Simulation summary

Calculations on Ir2OsTa [P4/mmm] with r²SCAN yield a root-mean-square Fermi velocity of 6.18 10⁵ m/s, a plasma frequency along a of 5.65 eV, a plasma frequency along b of 5.65 eV and a plasma frequency along c of 6.70 eV.
Calculations on MoHfSi [Pnma] with r²SCAN yield a root-mean-square Fermi velocity of 3.83 10⁵ m/s, a plasma frequency along a of 3.22 eV, a plasma frequency along b of 2.77 eV and a plasma frequency along c of 3.12 eV.
Calculations on Hf3Ni4Si4 [Immm] with r²SCAN yield a root-mean-square Fermi velocity of 3.00 10⁵ m/s, a plasma frequency along a of 1.17 eV, a plasma frequency along b of 1.96 eV and a plasma frequency along c of 2.42 eV.
With r²SCAN, we obtain for Co2BeAl [Fm-3m] a root-mean-square Fermi velocity of 6.35 10⁵ m/s, a plasma frequency along a of 5.87 eV, a plasma frequency along b of 5.87 eV and a plasma frequency along c of 5.87 eV.
Calculations on Al3Ru2Ni [Cmmm] with r²SCAN yield a root-mean-square Fermi velocity of 7.36 10⁵ m/s, a plasma frequency along a of 5.57 eV, a plasma frequency along b of 4.98 eV and a plasma frequency along c of 4.14 eV.
With r²SCAN, we obtain for BeCo3Ta2 [P6_3/mmc] a root-mean-square Fermi velocity of 1.81 10⁵ m/s, a plasma frequency along a of 2.46 eV, a plasma frequency along b of 2.46 eV and a plasma frequency along c of 2.82 eV.
Calculations on Ta2FeAl3 [P63/mmc] with r²SCAN yield a root-mean-square Fermi velocity of 3.32 10⁵ m/s, a plasma frequency along a of 2.57 eV, a plasma frequency along b of 2.57 eV and a plasma frequency along c of 2.66 eV.
With r²SCAN, we obtain for Al9Ir2Ba [P6/mmm] a root-mean-square Fermi velocity of 8.02 10⁵ m/s, a plasma frequency along a of 2.76 eV, a plasma frequency along b of 2.76 eV and a plasma frequency along c of 4.11 eV.
Calculations on CoScSi [Pnma] with r²SCAN yield a root-mean-square Fermi velocity of 1.69 10⁵ m/s.
Calculations on Ir2MnW [Pmma] with r²SCAN yield a root-mean-square Fermi velocity of 3.18 10⁵ m/s, a plasma frequency along a of 3.70 eV, a plasma frequency along b of 4.35 eV and a plasma frequency along c of 2.32 eV.
Calculations on fluorite-type Al2Pt [Fm-3m] with r²SCAN yield a root-mean-square Fermi velocity of 10.79 10⁵ m/s, a plasma frequency along a of 8.19 eV, a plasma frequency along b of 8.19 eV and a plasma frequency along c of 8.19 eV.
Calculations on Ni5Ge [Cmme] with r²SCAN yield a root-mean-square Fermi velocity of 1.67 10⁵ m/s, a plasma frequency along a of 2.60 eV, a plasma frequency along b of 2.97 eV and a plasma frequency along c of 1.98 eV.